Computed values

| Compound | Space group | Case | Theory | Remark | Result |
|---|---|---|---|---|---|
| YAlGe | I4/mmm | Cd substituting for Al, 1 in 10 | rev-vdW-DF2 | doubtful: it includes the strain energy of another functional's geometry | substitution energy E_sub 0.3 eV |
| SnPbSe2 | - | 2D sheet | hybrid DFT (HSE06) | doubtful | electron affinity (EA) 4.8 eV |
| hexagonal Ag6Pt3NiY6 | P-6, hexagonal | - | DFT-PBEsol | - | formation enthalpy -0.6 eV/atom |
| orthorhombic GaNb3C | Cmcm, orthorhombic | neutral missing niobium atom (VNb) (15-fold site), calculated in a cell of 30 atoms | r2SCAN+SOC | - | density of states within about 0.4 eV of the Fermi energy 0.471 states/eV per atom |
| tetragonal AlMoTaTi | P4mm, tetragonal | (110) slab, 4.6 Å thick film | DFT-PBEsol | - | work function φ 4.9 eV |
| monoclinic Sn2AgNi3Sb | Cm, monoclinic | (010) slab, 10.3 Å thick film | MACE-MPA-0 (machine-learned potential) | - | surface energy per unit area 0.9 J m⁻² |
| orthorhombic CuZr2Si4 | Cmcm, orthorhombic | (001) slab, 9.2 Å thick film | DFT (r2SCAN) | - | theoretical band-gap energy 0.0 eV |
| Hf3CSb | Cmcm | - | hybrid DFT (HSE06) | doubtful: it includes the strain energy of another functional's geometry | formation enthalpy -0.8 eV/atom |